Formula	System	Functional	Remark	Result
amorphous In-Zn oxide (In:Zn = 5:1)	In atom (bonded to 6 O; 3.98 Å from the defect) at an O vacancy (charge +2; the missing O was bonded to 3 In; nearest metals In at 2.3 Å, In at 2.5 Å, In at 3.2 Å, In at 3.6 Å and In at 3.7 Å)	HSE06 on r2SCAN geometries	such values missed their lab check, which had only other elements; a learned potential made the glass; includes a lasting rearrangement of the glass; the sign means little, as η is near 1	quadrupole coupling constant C_Q of ¹¹⁵In 68 MHz
amorphous indium zinc oxide with an atomic In:Zn ratio of 2:1	In atom (bonded to 5 O; 3.51 Å from the defect) at an O vacancy (charge 0; the missing O was bonded to 3 In; nearest metals In at 1.6 Å, In at 2.0 Å, In at 2.4 Å, Zn at 3.1 Å and In at 3.5 Å)	LAK on r2SCAN geometries	such values missed their lab check, which had only other elements; a learned potential made the glass	quadrupole coupling constant C_Q of ¹¹⁵In -200 MHz
amorphous indium zinc oxide with an atomic In:Zn ratio of 1:2	In atom (bonded to 6 O at 2.18 to 2.29 Å), quenched, defect-free, sample ID 6	HSE06 on r2SCAN geometries	such values missed their lab check, which had only other elements; a learned potential made the glass	quadrupole coupling constant C_Q of ¹¹⁵In -158 MHz
amorphous indium gallium zinc oxide with an atomic ratio of In:Ga:Zn = 3:1:1	In atom (bonded to 6 O; 3.71 Å from the defect) (the higher in coupling of 2 such) at an O vacancy holding one H (charge -1; as H on metal; the missing O was bonded to 2 In, 1 Ga and 1 Zn; nearest metals Zn at 2.0 Å, Ga at 2.1 Å, In at 2.3 Å, In at 2.5 Å and In at 3.2 Å)	HSE06 on r2SCAN geometries	such values missed their lab check, which had only other elements; a learned potential made the glass; it may ionize in a larger cell; metals trap two of the electrons, and in HSE06 such forms are almost never as stable as charge +1	quadrupole coupling constant C_Q of ¹¹⁵In 223 MHz
amorphous In<sub>2</sub>O<sub>3</sub> (a-In<sub>2</sub>O<sub>3</sub>)	In atom (bonded to 6 O; 2.58 Å from the defect) at two interstitial H from a split H2 (charge 0; as one H on metal and a hydroxyl; the metals nearest to either H are In at 1.9 Å, In at 2.1 Å, In at 2.6 Å, In at 2.6 Å and In at 3.1 Å)	HSE06 on r2SCAN geometries	such values missed their lab check, which had only other elements; a learned potential made the glass; includes a lasting rearrangement of the glass	quadrupole coupling constant C_Q of ¹¹⁵In -155 MHz
amorphous indium gallium zinc oxide with an atomic ratio of In:Ga:Zn = 4:1:1	In atom (bonded to 6 O; to 7 O without the defect; 2.55 Å from the defect) at an O vacancy (charge +2; the missing O was bonded to 4 In; nearest metals In at 2.0 Å, In at 2.6 Å, In at 2.6 Å, In at 2.7 Å and In at 3.6 Å)	DFT (r2SCAN)	such values missed their lab check, which had only other elements; a learned potential made the glass; includes a lasting rearrangement of the glass; the sign means little, as η is near 1	quadrupole coupling constant C_Q of ¹¹⁵In 139 MHz; EFG asymmetry parameter η 0.94
amorphous In-Ga-Zn oxide (In:Ga:Zn = 5:1:3)	In atom (bonded to 6 O; 3.21 Å from the defect) at an O vacancy holding one H (charge -1; as H on metal; the missing O was bonded to 3 In and 1 Zn; nearest metals In at 1.6 Å, In at 2.0 Å, Zn at 2.1 Å, In at 2.7 Å and In at 3.4 Å)	HSE06 on r2SCAN geometries	such values missed their lab check, which had only other elements; a learned potential made the glass; it may ionize in a larger cell; metals trap two of the electrons, and in HSE06 such forms are almost never as stable as charge +1	quadrupole coupling constant C_Q of ¹¹⁵In -194 MHz
amorphous In-Ga-Zn oxide (In:Ga:Zn = 3:2:1)	In atom (neighbours O at 2.16, 2.20, 2.23, 2.27 and 2.29 Å; H at 1.84 Å; nearest metal Ga at 3.13 Å; 1.84 Å from the defect) at interstitial H (charge -1; as H on metal; nearest metals In at 1.8 Å, In at 1.9 Å, Ga at 2.9 Å, Ga at 3.0 Å and Ga at 3.1 Å)	DFT (r2SCAN)	such values missed their lab check, which had only other elements; a learned potential made the glass; usually not the lowest form at this charge; includes a lasting rearrangement of the glass	quadrupole coupling constant C_Q of ¹¹⁵In -200 MHz; EFG asymmetry parameter η 0.39
amorphous indium gallium oxide with an atomic In:Ga ratio of 1:1	In atom (with a share of the trapped electrons; neighbours O at 2.12, 2.20, 2.25, 2.40 and 2.59 Å; nearest metal In at 2.70 Å; 2.92 Å from the defect) at interstitial H (charge -1; as a hydroxyl; nearest metals Ga at 2.3 Å, Ga at 2.6 Å, In at 2.6 Å, In at 2.9 Å and Ga at 3.1 Å)	DFT (r2SCAN)	such values missed their lab check, which had only other elements; a learned potential made the glass; metals trap two of the electrons, and in HSE06 such forms are almost never as stable as charge +1; includes a lasting rearrangement of the glass	quadrupole coupling constant C_Q of ¹¹⁵In -301 MHz; EFG asymmetry parameter η 0.18
amorphous In-Ga oxide (In:Ga = 3:1)	In atom (bonded to 5 O and 1 H; to 6 O without the defect; 2.26 Å from the defect) at an O vacancy holding one H (charge +1; as H on metal; the missing O was bonded to 4 In; nearest metals In at 1.9 Å, In at 2.3 Å, In at 2.6 Å, In at 2.8 Å and In at 3.3 Å)	LAK on r2SCAN geometries	such values missed their lab check, which had only other elements; a learned potential made the glass; the sign means little, as η is near 1	quadrupole coupling constant C_Q of ¹¹⁵In -268 MHz
amorphous indium gallium zinc oxide with an atomic ratio of In:Ga:Zn = 10:1:1	In atom (bonded to 6 O; 3.62 Å from the defect) at interstitial H (charge +1; as a hydroxyl; nearest metals In at 2.7 Å, In at 2.7 Å, In at 2.7 Å, In at 3.2 Å and In at 3.2 Å)	LAK on r2SCAN geometries	such values missed their lab check, which had only other elements; a learned potential made the glass; the structure isn't a minimum in HSE06	quadrupole coupling constant C_Q of ¹¹⁵In -164 MHz
amorphous indium gallium zinc oxide with an atomic ratio of In:Ga:Zn = 2:1:3	In atom (bonded to 5 O; to 6 O without the defect; 2.50 Å from the defect) at an O vacancy (charge 0; the missing O was bonded to 2 In and 2 Zn; nearest metals Zn at 1.4 Å, In at 1.8 Å, Zn at 1.9 Å, In at 2.5 Å and In at 3.5 Å)	LAK on r2SCAN geometries	such values missed their lab check, which had only other elements; a learned potential made the glass	quadrupole coupling constant C_Q of ¹¹⁵In 159 MHz
amorphous In-Ga oxide (In:Ga = 2:1)	In atom (bonded to 6 O; 3.36 Å from the defect) at an O vacancy (charge +2; the missing O was bonded to 2 In and 1 Ga; nearest metals Ga at 2.6 Å, In at 2.6 Å, In at 2.8 Å, In at 3.2 Å and In at 3.4 Å)	DFT (r2SCAN)	such values missed their lab check, which had only other elements; a learned potential made the glass; includes a lasting rearrangement of the glass	quadrupole coupling constant C_Q of ¹¹⁵In -256 MHz; EFG asymmetry parameter η 0.81
amorphous indium gallium zinc oxide with an atomic ratio of In:Ga:Zn = 2:1:1	In atom (with a share of the trapped electrons; neighbours O at 2.11, 2.12, 2.13 and 2.18 Å; nearest metal Zn at 2.83 Å; 2.09 Å from the defect) at an O vacancy (charge 0; the missing O was bonded to 3 In and 1 Zn; nearest metals Zn at 1.5 Å, In at 2.1 Å, In at 2.1 Å, In at 2.6 Å and In at 3.5 Å)	LAK on r2SCAN geometries	such values missed their lab check, which had only other elements; a learned potential made the glass; it may ionize in a larger cell	quadrupole coupling constant C_Q of ¹¹⁵In 145 MHz; EFG asymmetry parameter η 0.62
amorphous In-Ga-Zn oxide (In:Ga:Zn = 2:3:1)	In atom (bonded to 6 O; 3.97 Å from the defect) at an O vacancy with one H 4.2 Å away (charge -1; as H on metal; the missing O was bonded to 2 In and 2 Ga; the metals nearest to the vacant site are In at 1.6 Å, Zn at 1.8 Å, Ga at 1.9 Å, Ga at 3.1 Å and Ga at 3.6 Å)	HSE06 on r2SCAN geometries	such values missed their lab check, which had only other elements; a learned potential made the glass; it may ionize in a larger cell; metals trap two of the electrons, and in HSE06 such forms are almost never as stable as charge +1	quadrupole coupling constant C_Q of ¹¹⁵In -229 MHz
amorphous In-Ga-Zn oxide (In:Ga:Zn = 3:1:2)	In atom (bonded to 6 O; 3.62 Å from the defect) (the lower in coupling of 2 such) at interstitial H (charge -1; as H on metal; nearest metals Ga at 1.7 Å, In at 1.9 Å, In at 2.3 Å, Zn at 3.2 Å and Ga at 3.5 Å)	LAK on r2SCAN geometries	such values missed their lab check, which had only other elements; a learned potential made the glass; usually not the lowest form at this charge	quadrupole coupling constant C_Q of ¹¹⁵In -286 MHz
amorphous indium gallium oxide with an atomic In:Ga ratio of 1:2	In atom (bonded to 5 O; 3.57 Å from the defect) at an O vacancy holding two H (charge +2; as one H on metal and a hydroxyl; the missing O was bonded to 2 Ga; nearest metals Ga at 1.8 Å, Ga at 2.0 Å, Ga at 2.7 Å, In at 3.3 Å and In at 3.5 Å)	LAK on r2SCAN geometries	such values missed their lab check, which had only other elements; a learned potential made the glass	quadrupole coupling constant C_Q of ¹¹⁵In -242 MHz
amorphous indium gallium zinc oxide with an atomic ratio of In:Ga:Zn = 1:1:4	In atom (with a share of the trapped electrons; neighbours O at 2.07, 2.12, 2.30 and 2.40 Å; nearest metal In at 2.75 Å; 2.91 Å from the defect) at interstitial H (charge -1; as a hydroxyl; nearest metals Zn at 2.5 Å, In at 2.6 Å, Zn at 2.9 Å, In at 2.9 Å and Zn at 3.4 Å)	DFT (r2SCAN)	such values missed their lab check, which had only other elements; a learned potential made the glass; metals trap two of the electrons, and in HSE06 such forms are almost never as stable as charge +1; includes a lasting rearrangement of the glass	quadrupole coupling constant C_Q of ¹¹⁵In -331 MHz; EFG asymmetry parameter η 0.47
amorphous indium zinc oxide with an atomic In:Zn ratio of 1:1	In atom (bonded to 5 O; to 6 O without the defect; 3.63 Å from the defect) at an O vacancy holding one H (charge +1; as H on metal; the missing O was bonded to 1 In and 3 Zn; nearest metals Zn at 2.0 Å, In at 2.2 Å, Zn at 2.3 Å, In at 3.0 Å and Zn at 3.1 Å)	LAK on r2SCAN geometries	such values missed their lab check, which had only other elements; a learned potential made the glass; includes a lasting rearrangement of the glass	quadrupole coupling constant C_Q of ¹¹⁵In 353 MHz
amorphous indium gallium oxide with an atomic In:Ga ratio of 1:5	In atom (bonded to 6 O; 3.65 Å from the defect) at an O vacancy (charge 0; the missing O was bonded to 3 Ga; nearest metals Ga at 1.5 Å, Ga at 1.8 Å, Ga at 2.4 Å, Ga at 2.9 Å and In at 3.6 Å)	DFT (r2SCAN)	such values missed their lab check, which had only other elements; a learned potential made the glass	quadrupole coupling constant C_Q of ¹¹⁵In -124 MHz; EFG asymmetry parameter η 0.62